Simulation summary

At the r2SCAN with HSE06 band edges level, N on Se's site in Cu2CdGeSe2S2 in C2 shows a (0/-) thermodynamic transition level above the valence band edge of 0.05 eV and a (0/-) thermodynamic transition level below the conduction band edge of 1.15 eV. At the r2SCAN+U level, Mn2 O14 P4 Si1(100) in C2/c (top layer Mn, then O) shows a position of filled surface states above the valence band edge of 0.34 eV, an E_CBM − ESS (lowest unoccupied surface state) of 0.22 eV and a half the trace of the surface stress tensor (tensile positive) of -2.4 N/m. At the r2SCAN meta-GGA level, a configurationally random alloy of MgTa0.214Bi1.786O6 in P42/mnm shows an average nearest-neighbor distance d(Ta–O) of 2.00 Å and an average nearest-neighbor distance d(Bi–O) of 2.10 Å. According to r2SCAN meta-GGA, Ca on Zr's site next to Nb on Zr's site in monoclinic ZrO2 in P21/c has a (-/2-) thermodynamic transition level above the valence band edge of 3.62 eV and a (2-/3-) thermodynamic transition level above the valence band edge of 4.11 eV. At the r2SCAN meta-GGA level, IGZO in R3m shows a Ga–O nearest-neighbor distance of 1.91 Å, a Zn–O nearest-neighbor distance of 1.97 Å and an In–O nearest-neighbor distance of 2.19 Å. According to r2SCAN meta-GGA, B5 Eu2 Os3(20-1) in C2 (top layer B, then Eu and, on the other side, top layer Eu, then Os) has a mean specific surface energy of 1.83 J m⁻² and an isotropic part of the mean tensile surface stress of 0.7 N/m. According to HSE06 hybrid DFT, the point defect Te_Zn in Hg1 Te3 Zn2 in Cc (Wyckoff position 4a (0.0, 0.42, 0.0)) has a (2+/+) thermodynamic transition level above the valence band edge of 0.19 eV, a (2+/+) thermodynamic transition level below the conduction band edge of 1.25 eV, a (+/0) thermodynamic transition level above the valence band edge of 0.44 eV, a (+/0) thermodynamic transition level below the conduction band edge of 1.00 eV, a (0/2-) thermodynamic transition level above the valence band edge of 1.18 eV and a (0/2-) thermodynamic transition level below the conduction band edge of 0.26 eV. At the r2SCAN+rVV10 with HSE06 band edges level, the point defect V_Te in Ag2 Si1 Te3 in Cc (Wyckoff 4a (0.39, 0.42, 0.11), at the chemical potential limit that most favors the defect) shows an E_form (EF at midgap) of 1.11 eV. According to r2SCAN with HSE06 band edges, the point defect In_Pt in Ge2 In6 O9 Pt1 in Fm-3m (growth conditions most conducive to defect formation) has an E_form (EF at midgap) of 2.60 eV. According to r2SCAN with HSE06 band edges, the point defect N_O in Ag25 Bi3 O18 in P-3 (6g site (0.08, 0.17, 0.7), chemical potentials set by the decomposition products) has an E_form at the VBM (q = +1) of 3.16 eV and an E_form at the VBM (q = -1) of 4.97 eV. At the r2SCAN meta-GGA level, the (11-1) surface of SrBeF4 in P21/c (ending in F (out of 3 F) over 2 F (out of 3 F) and Sr, from the bulk band edges) shows an EA of 0.76 eV. At the r2SCAN meta-GGA level, the dilute point defect O_C in Al4 C4 Hf1 in P-3m1 shows a heat of solution ΔH_sol at the solubility limit of -0.62 eV and a solute relaxation volume of -4.3 Å³ per solute atom. At the r2SCAN with HSE06 band edges level, the point defect P_In in Al2 In1 P3 in Cc (growth conditions most conducive to defect formation) (remark: further charges may be stable) shows an E_form (EF at midgap) of 1.93 eV. At the r2SCAN+rVV10 with HSE06 band edges level, the point defect O_As in As4 Hg1 In4 Se1 in R3m (Wyckoff 3a (0, 0, 0.05), at the chemical potential limit that most favors the defect) shows an E_form (EF at midgap) of 1.25 eV. At the DD-RSH-CAM level, interstitial Cu in sulvanite Cu3NbS4 in P-43m (remark: further charges may be stable) shows a (+/0) thermodynamic transition level above the valence band edge of 2.55 eV and a (+/0) thermodynamic transition level below the conduction band edge of 0.68 eV. According to HSE06 hybrid DFT, a configurationally random alloy of Sr1.833Ba0.167Ti6O13 in C2/m has a calculated bandgap energy of 1.39 eV.